Simulation summary

According to RPBE, a Cr substitutional (Cr_Pt) in face-centered cubic Pt (remark: the same calculation in PBEsol missed its lab check) has a relaxation volume ΔV_rel of -2.3 Å³, a biaxial strain coefficient of the formation energy, (111) plane, tensile strain positive of 25 meV/% and a strain derivative of the defect formation energy under uniaxial tension along [100] of 6 meV/%.
At the HSE06 level, an Ag-on-Zr substitution (Ag_Zr) in baddeleyite (ZrO₂) (in its lowest form at each charge) (remark: not checked against measurements) shows a relaxation volume ΔV_rel of the -1 charge state, Fermi energy at the valence band edge of 3.0 Å³, a relaxation volume in charge state -1 with the Fermi level at the conduction band minimum of 3.5 Å³, a strain derivative of the defect formation energy, dE_f/dε, for biaxial tension in the (001) plane, q = -1, EF at the VBM of -148 meV/% and a strain coefficient of the formation energy for uniaxial stress along [100], tension positive, charge state q = -1, EF = VBM of -20 meV/%.
According to HSE06, F on O's site next to interstitial H in monoclinic HfO2 (P21/c) (in its lowest form at each charge) (remark: not checked against measurements) has a defect relaxation volume for q = 0 of 1.3 Å³, a slope of the defect formation energy versus biaxial strain in the (001) plane (tensile positive) for charge state 0 of -51 meV/% and a strain derivative of the defect formation energy under uniaxial tension along [100], charge state 0 of -26 meV/%.
According to HSE06, the W–vacancy complex (W_In–V_In) in InGaZnO₄ (P2/m) (with its cations ordered, in its lowest form at each charge) (remark: not checked against measurements) has a defect relaxation volume for q = 0 of 0.8 Å³, a slope of the defect formation energy versus biaxial strain in the (001) plane (tensile positive) for charge state 0 of 180 meV/% and a strain derivative of the defect formation energy under uniaxial tension along [100], charge state 0 of 48 meV/%.
At the HSE06 level, the Be–vacancy complex (Be_Al–V_Al) in corundum (Al₂O₃) (in the lowest form on its migration path) (remark: the pair may not be bound; a rival form or path lies close; not checked against measurements) shows a relaxation volume ΔV_rel of the -4 charge state, Fermi energy at the valence band edge of 7.2 Å³ and a relaxation volume in charge state -4 with the Fermi level at the conduction band minimum of -25.6 Å³.
At the r2SCAN level, the Ge–vacancy complex (Ge_Si–V_Si) in 4H-SiC (in the lowest form on its migration path) (remark: a rival form or path lies close; the pair may not be bound; not checked against measurements) shows a relaxation volume ΔV_rel of the -2 charge state, Fermi energy at the valence band edge of 6.4 Å³ and a relaxation volume in charge state -2 with the Fermi level at the conduction band minimum of 5.7 Å³.
According to r2SCAN, a Ni-on-Al substitution (Ni_Al) in Mo₃Al (Pm3̄n) has a point-defect relaxation volume from a 216-site supercell calculation of -3.0 Å³, a d_min(defect–Mo) of 2.73 Å and a Q_Bader(Ni), defect atom of -0.57 e.
At the HSE06 level, a Ti-on-Ge substitution (Ti_Ge) in argutite (GeO₂) (in its lowest form at each charge) (remark: not checked against measurements) shows a relaxation volume ΔV_rel of the -1 charge state, Fermi energy at the valence band edge of 6.0 Å³ and a relaxation volume in charge state -1 with the Fermi level at the conduction band minimum of -2.4 Å³.
According to r2SCAN, the N interstitial (Nᵢ) in W (Im3̄m) (in the lowest form on its migration path) (remark: the same calculation in PBEsol missed its lab check) has a relaxation volume ΔV_rel of 7.6 Å³.
At the HSE06 level, a Be-on-Ga substitution (Be_Ga) in wurtzite GaN (in its lowest form at each charge) (remark: not checked against measurements) shows a defect relaxation volume for q = 0 of -3.4 Å³, a slope of the defect formation energy versus biaxial strain in the (001) plane (tensile positive) for charge state 0 of 108 meV/% and a strain derivative of the defect formation energy under uniaxial tension along [100], charge state 0 of 37 meV/%.
At the r2SCAN level, the H interstitial (Hᵢ) in anatase TiO₂ (I4₁/amd) (in its lowest form at each charge) (remark: not checked against measurements) shows a relaxation volume ΔV_rel of the +1 charge state, Fermi energy at the valence band edge of 2.8 Å³, a relaxation volume in charge state +1 with the Fermi level at the conduction band minimum of 2.3 Å³, a strain derivative of the defect formation energy, dE_f/dε, for biaxial tension in the (001) plane, q = +1, EF at the VBM of -24 meV/%, a strain derivative of the defect formation energy for uniaxial stress along [100] (tensile strain positive), charge state +1, EF at the VBM, minimum over defect orientations of -23 meV/% and a max. dE_f/dε over orientations (uniaxial stress ∥ [100], tensile ε > 0, q = +1, EF = E_VBM) of 3 meV/%.
According to r2SCAN, a Ti-site vacancy (V_Ti) in Al₃Ti (I4/mmm) (D022 structure) has a point-defect relaxation volume from a 256-site supercell calculation of -2.4 Å³ and a separation between the vacancy center and the closest aluminum atom of 2.56 Å.
According to r2SCAN, a Co-site vacancy (V_Co) in CoSi (P2₁3) has a point-defect relaxation volume from a 216-site supercell calculation of -2.6 Å³ and a separation between the vacancy center and the closest silicon atom of 2.19 Å.
According to DD-r2SCAN, Sn on Ga's site in zinc-blende GaAs (F-43m) (in its lowest form at each charge) has a relaxation volume ΔV_rel of the +1 charge state, Fermi energy at the valence band edge of 12.2 Å³, a relaxation volume in charge state +1 with the Fermi level at the conduction band minimum of 30.5 Å³, a strain derivative of the defect formation energy, dE_f/dε, for biaxial tension in the (001) plane, q = +1, EF at the VBM of -66 meV/% and a strain coefficient of the formation energy for uniaxial stress along [110], tension positive, charge state q = +1, EF = VBM of -32 meV/%.
According to r2SCAN, a Cu-on-Al substitution (Cu_Al) in L12 Al₃Sc (Pm3̄m) (remark: not checked against measurements) has a relaxation volume ΔV_rel of -3.6 Å³, a min. slope of formation energy vs. (001) in-plane biaxial tensile strain across orientational variants of the defect of 21 meV/%, a max. slope of formation energy vs. (001) in-plane biaxial tensile strain across orientational variants of the defect of 40 meV/%, a strain sensitivity of the defect formation energy under [100] uniaxial tensile stress, signed minimum over orientations of 9 meV/% and a rate of change of the formation energy with uniaxial-stress tensile strain along [100], highest value over orientations of 24 meV/%.
According to r2SCAN, S bound to a monovacancy in Rh (Fm3̄m) (S next to 8 Rh) (remark: rough, from a coarse k-mesh) has a relaxation volume ΔV_rel of 1.8 Å³.
According to PBEsol, Re on Mo's site in alpha-MoSi2 (I4/mmm) (remark: not checked against measurements) has a relaxation volume ΔV_rel of -1.4 Å³, a biaxial strain coefficient of the formation energy, (001) plane, tensile strain positive of -3 meV/% and a strain derivative of the defect formation energy under uniaxial tension along [100] of -1 meV/%.
According to r2SCAN, Mg on Co's site in fluorite-type CoSi2 (Fm-3m) (remark: not checked against measurements) has a relaxation volume ΔV_rel of 14.9 Å³, a biaxial strain coefficient of the formation energy, (001) plane, tensile strain positive of -146 meV/% and a strain derivative of the defect formation energy under uniaxial tension along [100] of -46 meV/%.
According to r2SCAN, O migration by the interstitial mechanism in TaC (Fm-3m) (at the highest saddle for diffusion in three dimensions, O next to 1 C and 3 Ta) (remark: rough, from a coarse k-mesh) has a relaxation volume ΔV_rel of 10.1 Å³.
According to r2SCAN, the B–vacancy complex (B_Al–V_Al) in wurtzite AlN (in its lowest form at each charge) (remark: not checked against measurements) has a relaxation volume ΔV_rel of the -3 charge state, Fermi energy at the valence band edge of -3.3 Å³, a relaxation volume in charge state -3 with the Fermi level at the conduction band minimum of -23.6 Å³, a strain derivative of the defect formation energy, dE_f/dε, for biaxial tension in the (001) plane, q = -3, EF at the VBM of -342 meV/%, a strain derivative of the defect formation energy for uniaxial stress along [100] (tensile strain positive), charge state -3, EF at the VBM, minimum over defect orientations of -162 meV/% and a max. dE_f/dε over orientations (uniaxial stress ∥ [100], tensile ε > 0, q = -3, EF = E_VBM) of -95 meV/%.
At the r2SCAN level, the Ga–vacancy complex (Ga_Hf–V_O) in HfZrO₄ (Pc) (an ordered alloy, in its lowest form at each charge) (remark: not checked against measurements) shows a relaxation volume ΔV_rel of the +2 charge state, Fermi energy at the valence band edge of -2.9 Å³ and a relaxation volume in charge state +2 with the Fermi level at the conduction band minimum of 1.3 Å³.
According to RPBE, Sb on Ta's site in Ta (Im-3m) (remark: the same calculation in PBEsol missed its lab check) has a relaxation volume ΔV_rel of 2.9 Å³, a biaxial strain coefficient of the formation energy, (110) plane, tensile strain positive of -34 meV/% and a strain derivative of the defect formation energy under uniaxial tension along [100] of -8 meV/%.
According to HSE06, the H interstitial (Hᵢ) in cubic CaF₂ (in the lowest form on its migration path) (remark: not checked against measurements) has a relaxation volume ΔV_rel of the +1 charge state, Fermi energy at the valence band edge of 7.0 Å³ and a relaxation volume in charge state +1 with the Fermi level at the conduction band minimum of 19.1 Å³.
At the PBEsol level, an Ir substitutional (Ir_Mo) in Mo (Im3̄m) (remark: this method missed its lab check) shows a relaxation volume ΔV_rel of -1.3 Å³, a biaxial strain coefficient of the formation energy, (110) plane, tensile strain positive of 25 meV/% and a strain derivative of the defect formation energy under uniaxial tension along [100] of 11 meV/%.
At the r2SCAN (VASP) level, Tl substituting for In at the (111) coherent twin boundary in InP (F4̄3m) (a rotation twin, charge 0) shows a relaxation volume far from the fault of 2.1 Å³.
At the HSE06 level, interstitial C in C (Fd-3m) (in its lowest form at each charge) shows a relaxation volume ΔV_rel of the +1 charge state, Fermi energy at the valence band edge of 10.3 Å³, a relaxation volume in charge state +1 with the Fermi level at the conduction band minimum of 11.1 Å³, a lower bound over defect orientations of the formation energy change per unit tensile biaxial strain in the (001) plane, charge +1, Fermi level at VBM of -782 meV/%, a biaxial strain coefficient of the defect formation energy ((001) plane, tensile positive), highest value over all orientations, charge state +1, Fermi energy at the valence-band edge of -228 meV/%, a strain derivative of the defect formation energy for uniaxial stress along [110] (tensile strain positive), charge state +1, EF at the VBM, minimum over defect orientations of -387 meV/% and a max. dE_f/dε over orientations (uniaxial stress ∥ [110], tensile ε > 0, q = +1, EF = E_VBM) of -113 meV/%.
At the r2SCAN level, off-center O on the Si site in RhSi (P2₁3) shows a point-defect relaxation volume from a 216-site supercell calculation of 5.2 Å³, a d_min(defect–Si) of 1.66 Å, an off-centre displacement of the O defect atom from its site of 1.42 Å and a Q_Bader(O), defect atom of -1.34 e.
At the HSE06 level, a Ga substitutional (Ga_Ge) in alpha-Ge (in its lowest form at each charge) shows a relaxation volume ΔV_rel of the -1 charge state, Fermi energy at the valence band edge of 1.2 Å³, a relaxation volume in charge state -1 with the Fermi level at the conduction band minimum of -6.9 Å³, a strain derivative of the defect formation energy, dE_f/dε, for biaxial tension in the (001) plane, q = -1, EF at the VBM of -7 meV/% and a strain coefficient of the formation energy for uniaxial stress along [110], tension positive, charge state q = -1, EF = VBM of -3 meV/%.
At the r2SCAN level, the C interstitial (Cᵢ) in CuAl₂ (I4/mcm) shows a point-defect relaxation volume from a 192-site supercell calculation of 7.9 Å³ and a d_min(defect–Al) of 1.96 Å.
According to r2SCAN, the C–vacancy complex (C_O–V_O) in wurtzite ZnO (in the lowest form on its migration path) (remark: a rival form or path lies close; not checked against measurements) has a defect relaxation volume for q = 0 of 4.8 Å³.
According to PBEsol, a N-site vacancy (V_N) in rock-salt TiN (remark: not checked against measurements) has a relaxation volume ΔV_rel of -0.3 Å³, a biaxial strain coefficient of the formation energy, (001) plane, tensile strain positive of 10 meV/% and a strain derivative of the defect formation energy under uniaxial tension along [100] of 4 meV/%.
At the HSE06 level, interstitial F in BN (F-43m) (in the lowest form on its migration path) (remark: depends on the cell's size; not checked against measurements) shows a relaxation volume ΔV_rel of the +1 charge state, Fermi energy at the valence band edge of 10.3 Å³ and a relaxation volume in charge state +1 with the Fermi level at the conduction band minimum of 10.8 Å³.